Simulation summary

V7Cu (I4/mmm)
functional: DFT-r2SCAN
K_0: 191 GPa

monoclinic Ni2Cu3Au3 (P2/m, no. 10)
functional: MACE-MPA-0 (machine-learned potential)
K_0: 140 GPa

tetragonal HfWO4 (I-4m2, no. 119)
functional: SevenNet-0 (machine-learned potential)
remark: doubtful: it relaxed to a cell whose proportions differ from the given one's by over 8%
K_0: 126 GPa

tetragonal InBPSb (P-4m2, no. 115)
functional: DFT-PBEsol
K_0: 70 GPa

tetragonal CaCoNiSi2 (I-4m2, no. 119)
functional: DFT-PBEsol
K_0: 119 GPa

Co2AuSn (P4/mmm)
functional: PET-OMat-S (machine-learned potential)
K_0: 143 GPa

orthorhombic NaBa2Sr2B3N6 (Fmmm, no. 69)
functional: DFT-PBEsol
K_0: 74 GPa

tetragonal BaO2 (I4/mmm)
functional: DFT-PBEsol
K_0: 79 GPa
lab value: bulk modulus = 105 GPa

orthorhombic Ag7Ga (Fmmm, no. 69)
functional: DFT-HSE06
K_0: 89 GPa

trigonal NaTlHg2Sb2 (P-3m1, no. 164)
functional: DFT-PBEsol
K_0: 26 GPa

LaIrGaSi (Cmcm)
functional: DFT-PBEsol
K_0: 114 GPa

orthorhombic Zn4SeSTe2 (Ama2, no. 40)
functional: Stillinger-Weber (force field)
K_0: 85 GPa

orthorhombic NOCl (Pnma, no. 62)
functional: DFT (LDA)
K_0: 20 GPa

monoclinic CaAgZnSi2 (C2, no. 5)
functional: SevenNet-l3i5 (machine-learned potential)
K_0: 72 GPa

rhombohedral CeMgPO (R-3m, no. 166)
functional: MACE-MPA-0 (machine-learned potential)
K_0: 80 GPa

orthorhombic Mn3Pd (Imm2, no. 44)
functional: MACE-MPA-0 (machine-learned potential)
K_0: 91 GPa

LaHg2Al (Fm-3m)
functional: PET-MAD-S 1.6 (machine-learned potential)
K_0: 70 GPa

Mo2GaSi (P63/mmc)
functional: PET-OMAD-S (machine-learned potential)
K_0: 174 GPa

triclinic C10H6N2O2 (P-1, no. 2)
functional: rVV10
remark: doubtful: the cell isn't fully relaxed
K_0: 15 GPa

LaKF4 (P4/mmm), on the lattice of LaAgF4
functional: DFT-r2SCAN
K_0: 83 GPa

orthorhombic BaPtAl2 (Cmcm, no. 63)
functional: PET-OMat-S (machine-learned potential)
K_0: 55 GPa

CdGa2GeAs4 (I-42m)
functional: DFT-r2SCAN
K_0: 67 GPa

monoclinic Ni4Pd3In3 (P2/m, no. 10)
functional: DFT-r2SCAN
K_0: 133 GPa

tetragonal MgB2Se4 (I4/m, no. 87), constrained to the MgB2S4 lattice
functional: DFT-PBEsol
K_0: 78 GPa